We ran MACE-MPA-0 (machine-learned potential) on HfTaO4 in #14 and found that its arithmetic mean of the Voigt and Reuss shear moduli is 62.72 GPa, its VRH-averaged elastic modulus E is 171.6 GPa, its total energy with respect to the R-3m structure is -88.25 meV/atom, its Poisson's ratio (Voigt–Reuss–Hill average) is 0.368, its longitudinal sound velocity v_l (polycrystalline) is 5.618 km/s and its transverse sound velocity v_t of the polycrystalline aggregate is 2.570 km/s.
We ran DFT (PBE) on Al2NP in #156 and found that its arithmetic mean of the Voigt and Reuss shear moduli is 54.21 GPa, its VRH-averaged elastic modulus E is 139.0 GPa, its elastic tensor component C11 is 171.6 GPa, its elastic tensor component C12 is 74.77 GPa, its elastic tensor component C13 is 57.12 GPa and its elastic tensor component C33 is 238.8 GPa.
We ran PBE+D3 on In2TeSe in R3m (remark: doubtful) and found that its arithmetic mean of the Voigt and Reuss shear moduli is 12.50 GPa, its VRH-averaged elastic modulus E is 32.18 GPa, its elastic tensor component C11 is 55.25 GPa, its elastic tensor component C12 is 17.70 GPa, its elastic tensor component C13 is 13.72 GPa and its elastic tensor component C33 is 33.63 GPa.
We ran Stillinger-Weber (force field) on ordered Cd0.75Zn0.25Se in #4 and found that its arithmetic mean of the Voigt and Reuss shear moduli is 31.31 GPa, its VRH-averaged elastic modulus E is 79.43 GPa, its Poisson's ratio (Voigt–Reuss–Hill average) is 0.268, its longitudinal sound velocity v_l (polycrystalline) is 4.182 km/s, its transverse sound velocity v_t of the polycrystalline aggregate is 2.353 km/s and its Debye temperature from elastic constants is 261.9 K.
When ZrPtSi2 in #31 is calculated with PET-OMAD-S (machine-learned potential), the arithmetic mean of the Voigt and Reuss shear moduli is 63.34 GPa and the VRH-averaged elastic modulus E is 168.1 GPa.
When In2PAs in P3m1 is calculated with PBEsol+D3(BJ), the arithmetic mean of the Voigt and Reuss shear moduli is 28.87 GPa, the VRH-averaged elastic modulus E is 75.64 GPa, the elastic tensor component C11 is 108.7 GPa, the elastic tensor component C12 is 50.38 GPa and the elastic tensor component C13 is 38.66 GPa.
When 2H-CuScO2 in P63/mmc is calculated with MACE-MPA-0 (machine-learned potential), the arithmetic mean of the Voigt and Reuss shear moduli is 40.78 GPa, the VRH-averaged elastic modulus E is 111.5 GPa, the elastic tensor component C11 is 212.1 GPa, the elastic tensor component C12 is 73.63 GPa, the elastic tensor component C13 is 95.66 GPa and the elastic tensor component C33 is 334.2 GPa.
When CoCl2 in #122 is calculated with DFT (PBE) (remark: not the ground state), the arithmetic mean of the Voigt and Reuss shear moduli is 4.76 GPa, the VRH-averaged elastic modulus E is 11.71 GPa, the elastic tensor component C11 is 12.46 GPa, the elastic tensor component C12 is 0.69 GPa, the elastic tensor component C13 is 7.79 GPa and the elastic tensor component C33 is 16.15 GPa.